Task: estimate the r²SCAN result for VMnB4 in P6/mmm.
Answer: maximum atomic magnetic moment μ<sub>max</sub> 3.03 μ_B, μ_0M_s 0.00 T, magnitude of the spin polarisation of the Fermi-level density of states 0.0 % and magnetic energy difference ΔE = E<sub>other</sub> − E<sub>FM</sub> (lowest-energy other order) -51.6 meV per magnetic atom

Task: estimate the r2SCAN+rVV10 result for Na<sub>2</sub>Ni<sub>3</sub>O<sub>6</sub> in C2/m.
Answer: mean atomic volume 10.2 Å3/atom

Q: What does r²SCAN give for CaTiF<sub>6</sub> (calcium hexafluorotitanate) in Imma?
A: The magnetic moment per atom is 0.00 Bohr magnetons per atom.

Task: estimate the r²SCAN result for Mg<sub>2</sub>NiPt in I4/mmm.
Answer: E<sub>f</sub> -0.53 eV atom⁻¹

Task: estimate the r2SCAN+U result for CaTiGeO<sub>5</sub> in C2/c.
Answer: ρ 4.12 g/cm^3 and E<sub>compound</sub> − E<sub>competing</sub> phases -20 meV per atom

Task: estimate the r²SCAN result for Li<sub>4</sub>Fe<sub>6</sub>O<sub>11</sub> in C2/m.
Answer: mean atomic volume 9.3 Å3/atom

Q: What does r²SCAN give for MgPt<sub>2</sub>Ga in I4/mmm?
A: The magnetic moment per atom is 0.00 Bohr magnetons per atom.

Q: What does r²SCAN give for Na3Mn2NiAs3 in P4/nmm?
A: The E<sub>f</sub> is -0.59 eV atom⁻¹.

Task: estimate the PBEsol+DMFT at 600 K with a fixed double counting, paramagnetic result for CoNiP in F-43m (double counting: fixed, kelvin: 600).
Answer: theoretical paramagnetic-phase band gap from dynamical mean-field theory 0.0 eV, ratio of the DMFT effective mass to the band mass 1.3, Sommerfeld coefficient γ per formula unit from DMFT 5.9 mJ/(mol K²), maximum persistent local magnetic moment along one axis in the paramagnetic state (DMFT) 0.1 μ_B and maximum instantaneous local moment along a single axis (DMFT) 1.39 μ_B

Q: What does r²SCAN give for MgPtAu<sub>4</sub> in Cm?
A: The ρ is 16.53 g/cm^3, the E<sub>coh</sub> per atom is 3.83 eV atom⁻¹ and the electronic DOS g(E<sub>F</sub>) is 0.23 per eV per atom.

When Mo2B (I4/mcm) is measured, the formation enthalpy is -25.5 kcal/mol (298 K).
Q: What does r²SCAN give for tetragonal Mo2B in I4/mcm?
A: The E<sub>f</sub> is -0.33 eV atom⁻¹.

Task: estimate the GGA-PBEsol result for Mn<sub>2</sub>CrGa in Fm-3m.
Answer: magnetic moment per atom 0.26 Bohr magnetons per atom